{"compound": "AlSiP3", "space_group": "Pnma", "system": "(100) surface, t_film = 5.9 Å", "method": "WC", "remark": "doubtful: it includes the strain energy of another functional's geometry", "surface energy [J/m^2]": 0.62}
{"compound": "NiScMg", "space_group": "P4/mmm", "system": "(110) surface, t_film = 9.0 Å", "method": "HSE06", "remark": "doubtful: it includes the strain energy of another functional's geometry", "surface energy [J/m^2]": 1.17}
{"compound": "AlHg2KS4", "space_group": "I222", "system": "(010) surface, t_film = 11.2 Å", "method": "PET-OMAD-S (machine-learned potential)", "surface energy [J/m^2]": 0.15}
{"compound": "NpAsTe", "space_group": "P4/nmm", "system": "(100) surface, t_film = 8.1 Å", "method": "PBEsol", "surface energy [J/m^2]": 1.06}
{"compound": "AlSc4Mg3", "space_group": "P4/mmm", "system": "(110) surface, t_film = 7.4 Å", "method": "PET-MAD-S 1.6 (machine-learned potential)", "surface energy [J/m^2]": 1.22}
{"compound": "Zn3Ca2", "space_group": "P4/mbm", "system": "(100) surface, t_film = 10.6 Å", "method": "r2SCAN", "surface energy [J/m^2]": 0.63}
{"compound": "Rh2O3(II)", "system": "(010) surface, t_film = 10.3 Å", "method": "vdW-DF2", "remark": "doubtful: it includes the strain energy of another functional's geometry", "surface energy [J/m^2]": 1.64}
{"compound": "MgLaAu2Zn2", "space_group": "P-3m1", "system": "(11-20) surface, 8.9 Å film", "method": "vdW-DF3-opt1", "remark": "doubtful: it includes the strain energy of another functional's geometry", "surface energy [J/m^2]": 1.14}